CuInP2S6-type CuAlP2Se6 monolayer, in a form with no polar shift, on its own relaxed lattice by r2SCAN meta-GGA (remark: not checked against measurements) -> relative energy with respect to the polar structure 86.44 meV per 10-atom cell
a CuInP2S6-type monolayer of CuYP2Se6, lowest form kept from a search in a 2×1 cell, on the polar form's lattice, space group P21 by r2SCAN+rVV10 (remark: not checked against measurements; only roughly relaxed, and may have returned to the polar or another known form) -> relative energy with respect to the polar structure -82 meV per 10-atom cell, absolute value of the vacuum-level step across it 0.00 V, thickness t between the top and bottom planes of atoms 3.95 Å